We ran r2SCAN on HSE06 geometries on a Ge-on-Si substitution next to a C-on-N substitution in beta-Si3N4 (charge 0, spin 1/2, on the N site with 3 Si at a mean 1.73 Å, about Cs symmetry, nucleus: N with 3 Si at 1.73 Å, 2.88 Å from the atom with the most spin, mean of 2 alike) (remark: in a test radical the isotropic part was over 25% off the all-electron value) and found that its a_iso(¹⁴N) is 2.45 MHz and its ¹⁴N anisotropic hyperfine constant b (A∥ = a + 2b) is 0.88 MHz.